DFT results

formula, system, theory, remark, result
the reaction (CH3)3CN* → CH3C(CH3)CH3* + N* on Si-terminated tetragonal WSi2(112), -, harmonic transition-state theory on r2SCAN+rVV10//rev-vdW-DF2, the same calculation in rev-vdW-DF2 missed its lab check on barriers; the saddle is mainly another motion than the bond's breaking, "log10 of the forward rate constant in s⁻¹ (200 °C) -0.4; log10 of the forward rate constant in s⁻¹ (300 °C) 2.3; log10 of the forward rate constant in s⁻¹ (400 °C) 4.1; log10 of the backward rate constant in s⁻¹ (300 °C, per site at unit coverages) -4.9"
the reaction cyclo[CH2CH2CH2CH2CH2CH2]* → cyclo[CH2CH2CH2CH2CH2CH]* + H* on Co(0001), -, harmonic transition-state theory on rev-vdW-DF2, this method missed its lab check on barriers, "log10 of the forward rate constant in s⁻¹ (200 °C) 4.7; log10 of the forward rate constant in s⁻¹ (300 °C) 6.1; log10 of the forward rate constant in s⁻¹ (400 °C) 7.0; log10 of the backward rate constant in s⁻¹ (300 °C, per site at unit coverages) 8.2; log10 of the reaction probability per collision from the gas (300 °C) -4.1"
reaction Ru(Me-amd)(CO)2* → Ru(Me-amd)(CO)* + CO* on Al-terminated RuAl(100), "Me-amd: N,N'-dimethylacetamidinate", harmonic transition-state theory on r2SCAN+rVV10//rev-vdW-DF2, "the same calculation in rev-vdW-DF2 missed its lab check on barriers; the saddle has no imaginary mode on a rigid slab; the barrier may be too low, as DFT didn't follow the whole path", "log10 of the forward rate constant in s⁻¹ (200 °C) -5.6; log10 of the forward rate constant in s⁻¹ (300 °C) -2.3; log10 of the forward rate constant in s⁻¹ (400 °C) 0.0; log10 of the backward rate constant in s⁻¹ (300 °C, per site at unit coverages) 4.9"
dissociation of adsorbed Ir(CH2CHCH2)3 into adsorbed Ir(CH2CHCH2)2(CH2CHCH) and H on Ir(111), -, harmonic transition-state theory on rev-vdW-DF2, "this method missed its lab check on barriers; the barrier may be too low, as DFT didn't follow the whole path; no saddle, as the path falls straight to the products", "log10 of the forward rate constant in s⁻¹ (200 °C) 9.6; log10 of the forward rate constant in s⁻¹ (300 °C) 10.0; log10 of the forward rate constant in s⁻¹ (400 °C) 10.3; log10 of the backward rate constant in s⁻¹ (300 °C, per site at unit coverages) -13.4; log10 of the reaction probability per collision from the gas (300 °C) 0.0"
dissociation of adsorbed BCl2 into adsorbed BCl and Cl on W(110), -, harmonic transition-state theory on r2SCAN+rVV10//rev-vdW-DF2, the same calculation in rev-vdW-DF2 missed its lab check on barriers, "log10 of the forward rate constant in s⁻¹ (200 °C) 12.3; log10 of the forward rate constant in s⁻¹ (300 °C) 12.5; log10 of the forward rate constant in s⁻¹ (400 °C) 12.5; log10 of the backward rate constant in s⁻¹ (300 °C, per site at unit coverages) 0.6"
reaction MoH2Cp2* → MoH2(cyclo[CCHCHCHCH])(Cp)* + H* on Mo(110) precovered with 11.4 O per nm², simulation cell of 1.75 nm² in the surface plane, harmonic transition-state theory on optB88-vdW//rev-vdW-DF2, "the same calculation in rev-vdW-DF2 missed its lab check on clean surfaces' barriers; the layer has a lower arrangement that the search missed; the barrier may be far too high, as the path may not begin at the reactant's lowest pose; the layer rearranges into a higher form than its reference, and a lower one may exist; may be too fast, as any rise to the separated fragments isn't counted", "log10 of the forward rate constant in s⁻¹ (200 °C) 3.2; log10 of the forward rate constant in s⁻¹ (300 °C) 5.2; log10 of the forward rate constant in s⁻¹ (400 °C) 6.6; log10 of the reaction probability per collision from the gas (300 °C, if the layer doesn't block it) 0.0"
reaction SiH3Cl* → SiH2Cl* + H* on Si-terminated CoSi2(111) precovered with 5.4 SiCl per nm², simulation cell of 1.12 nm² in the surface plane, harmonic transition-state theory on rev-vdW-DF2, this method missed its lab check on clean surfaces' barriers; DFT didn't follow the whole path, "log10 of the forward rate constant in s⁻¹ (200 °C) 4.5; log10 of the forward rate constant in s⁻¹ (300 °C) 5.6; log10 of the forward rate constant in s⁻¹ (400 °C) 6.5; log10 of the backward rate constant in s⁻¹ (300 °C, per site at unit coverages) 2.0"
CHNH* → CNH* + H* on Si-terminated TiSi(210) (b < c < a), -, harmonic transition-state theory on optB88-vdW//rev-vdW-DF2, the same calculation in rev-vdW-DF2 missed its lab check on barriers, "log10 of the forward rate constant in s⁻¹ (200 °C) 5.7; log10 of the forward rate constant in s⁻¹ (300 °C) 7.2; log10 of the forward rate constant in s⁻¹ (400 °C) 8.2; log10 of the backward rate constant in s⁻¹ (300 °C, per site at unit coverages) 9.8"
reaction Ru(dmbd)* → Ru(CH3C(CH)C(CH2)CH3)* + H* on Ru(10-11), "dmbd: 2,3-dimethylbutadiene", harmonic transition-state theory on RPBE//rev-vdW-DF2, -, "log10 of the forward rate constant in s⁻¹ (200 °C) 7.6; log10 of the forward rate constant in s⁻¹ (300 °C) 8.5; log10 of the forward rate constant in s⁻¹ (400 °C) 9.2; log10 of the backward rate constant in s⁻¹ (300 °C, per site at unit coverages) 4.9"
the reaction Ti(CH3CH(CH3)O)* → Ti(CH3C(CH3)O)* + H* on Al-terminated Al3Ti(110), -, harmonic transition-state theory on rev-vdW-DF2, "this method missed its lab check on barriers; the barrier may be too low, as DFT didn't follow the whole path", "log10 of the forward rate constant in s⁻¹ (200 °C) 4.8; log10 of the forward rate constant in s⁻¹ (300 °C) 6.1; log10 of the forward rate constant in s⁻¹ (400 °C) 7.0; log10 of the backward rate constant in s⁻¹ (300 °C, per site at unit coverages) 10.6"
bond-breaking step that turns adsorbed CHOH into adsorbed HCO plus hydrogen adatom on Al/Sc-terminated Al3Sc(111), -, harmonic transition-state theory on RPBE//rev-vdW-DF2, -, "log10 of the forward rate constant in s⁻¹ (200 °C) 7.1; log10 of the forward rate constant in s⁻¹ (300 °C) 8.1; log10 of the forward rate constant in s⁻¹ (400 °C) 8.9; log10 of the backward rate constant in s⁻¹ (300 °C, per site at unit coverages) 3.1"
the reaction Si2H6* → SiH3SiH2* + H* on Si-terminated HfSi(210) (axes b < c < a), -, harmonic transition-state theory on rev-vdW-DF2, this method missed its lab check on barriers, "log10 of the forward rate constant in s⁻¹ (200 °C) 11.4; log10 of the forward rate constant in s⁻¹ (300 °C) 11.8; log10 of the forward rate constant in s⁻¹ (400 °C) 12.0; log10 of the backward rate constant in s⁻¹ (300 °C, per site at unit coverages) 7.5; log10 of the reaction probability per collision from the gas (300 °C) 0.0"
NH2* ⟶ NH* + H* at the Al-terminated (110) facet of γ-phase TiAl, -, harmonic transition-state theory on r2SCAN+rVV10//rev-vdW-DF2, the same calculation in rev-vdW-DF2 missed its lab check on barriers; the slab's lower magnetic state isn't used, "log10 of the forward rate constant in s⁻¹ (200 °C) 4.2; log10 of the forward rate constant in s⁻¹ (300 °C) 5.8; log10 of the forward rate constant in s⁻¹ (400 °C) 6.9; log10 of the backward rate constant in s⁻¹ (300 °C, per site at unit coverages) -1.2"
reaction step Ta(NH2)I(ad) → Ta(HI)(NH)(ad) over ε-TaN(10-11) with nitrogen termination, -, harmonic transition-state theory on rev-vdW-DF2, this method missed its lab check on barriers, log10 of the forward rate constant in s⁻¹ (200 °C) -10.0; log10 of the forward rate constant in s⁻¹ (300 °C) -5.8; log10 of the forward rate constant in s⁻¹ (400 °C) -2.8; log10 of the backward rate constant in s⁻¹ (300 °C) 8.1
"Si3H8(a) → SiH3SiHSiH3(a) + H(a) on the Si-terminated (111) face of TiSi2, Strukturbericht C54", -, harmonic transition-state theory on optB88-vdW//rev-vdW-DF2, the same calculation in rev-vdW-DF2 missed its lab check on barriers; it probably has a faster way to split, "log10 of the forward rate constant in s⁻¹ (200 °C) 13.0; log10 of the forward rate constant in s⁻¹ (300 °C) 13.1; log10 of the forward rate constant in s⁻¹ (400 °C) 13.1; log10 of the backward rate constant in s⁻¹ (300 °C, per site at unit coverages) 8.5; log10 of the reaction probability per collision from the gas (300 °C) 0.0"
surface reaction CH2CHCCHCHCHC* + O* ⟶ CHCHCCHCHCHC* + OH* on the Rh(111) slab, -, harmonic transition-state theory on RPBE//rev-vdW-DF2, -, "log10 of the forward rate constant in s⁻¹ (200 °C, per site at unit coverages) -0.7; log10 of the forward rate constant in s⁻¹ (300 °C, per site at unit coverages) 1.7; log10 of the forward rate constant in s⁻¹ (400 °C, per site at unit coverages) 3.5; log10 of the backward rate constant in s⁻¹ (300 °C, per site at unit coverages) 3.7"